Calculated properties

La3Ru2Pb3 (C2/m)
functional: HSE
calculated VBM–CBM gap: 0.00 eV

Ag2ZnGa2S5 (Cm), lattice fixed to that of Ag2ZnIn2S5
functional: mBJ
calculated VBM–CBM gap: 1.36 eV

MoCo2Pt (I4/mmm), lattice fixed to that of MoCo2Ni
functional: GGA-PBEsol
calculated VBM–CBM gap: 0.00 eV

MgSiO3 post-perovskite, under uniaxial strain of +2.4% in the [100] direction, other dimensions fixed
functional: DD-RSH-CAM
calculated VBM–CBM gap: 8.56 eV
observed: unstrained MgSiO3 (enstatite, Pbca): band gap 8.8 eV (300 K, normal-incidence specular reflectance)

D022 VAl3, [100], [001] shear strain component = +2.4%
functional: optB88-vdW
calculated VBM–CBM gap: 0.00 eV

WAlO4 (Cmmm), +1.5% [010] uniaxial strain
functional: LDA
calculated VBM–CBM gap: 0.00 eV

Hf2IrRhCo2Ga2 (P-4m2)
functional: BEEF-vdW
calculated VBM–CBM gap: 0.00 eV

MgTiO3 (P4mm)
functional: PBE0
calculated VBM–CBM gap: 5.53 eV
observed: MgTiO3 (geikielite, R-3): band gap 3.7 eV